DFT results

Er$_3$BeCrS$_7$ (P6$_3$, no. 173) was studied in DFT (r2SCAN), where its shear modulus μ equals 43.7 GPa, its Young's modulus equals 105 GPa, its lateral contraction ratio ν equals 0.20, its volumetric mass density equals 5.59 g cm⁻³, its bulk modulus equals 57.8 GPa and its elastic anisotropy index Aᵁ equals 0.08. Within DFT (r2SCAN), La$_3$Pd$_4$Cu$_2$ (C2/m, no. 12) is found to have a shear modulus μ of 17.7 GPa, a Young's modulus of 49.7 GPa, a lateral contraction ratio ν of 0.40, a volumetric mass density of 8.17 g cm⁻³, a bulk modulus of 79.5 GPa and an elastic anisotropy index Aᵁ of 1.3. YMgAu$_4$Zn$_2$ (R$\bar{3}$m, no. 166) was studied in DFT (r2SCAN), where its shear modulus μ equals 29.2 GPa, its Young's modulus equals 79.5 GPa, its lateral contraction ratio ν equals 0.36, its volumetric mass density equals 11.7 g cm⁻³, its bulk modulus equals 93.7 GPa and its elastic anisotropy index Aᵁ equals 2.0. calcium borohydride borate (Ca$_3$(BH$_4$)$_3$(BO$_3$)) (Cmc2$_1$, no. 36) was studied in DFT (r2SCAN), where its shear modulus μ equals 24.5 GPa, its Young's modulus equals 63.1 GPa, its lateral contraction ratio ν equals 0.29, its volumetric mass density equals 1.77 g cm⁻³, its bulk modulus equals 49.8 GPa and its elastic anisotropy index Aᵁ equals 0.08.